Calculated properties

compound  system  functional  remark  Bader charge of the reacting Cu atom at the transition state [e]  Bader charge of the reacting C atom at the transition state [e]  Bader charge of the reacting H atom at the transition state [e]
bare Cu(110)  reaction Hf(NMe2)4 → C8H23HfN4* + H* (by C-H scission; Hf(NMe2)4 = tetrakis(dimethylamido)hafnium) at a full inhibitor layer of butanethiol (bound by BuSH → C4H9S* + ½ H2; 5.6 per nm²), less one molecule per cell,, 1.08 nm² cell  r2SCAN+rVV10  the inhibitors move aside, over an unknown barrier  0.12  0.53  -0.25